crystal & space group & theory & formation energy per atom [eV atom⁻¹] \\
\hline
tetragonal Hf$_{5}$Si$_{4}$ & P4$_{1}$2$_{1}$2, no. 92 & DFT (r2SCAN) & -0.84 \\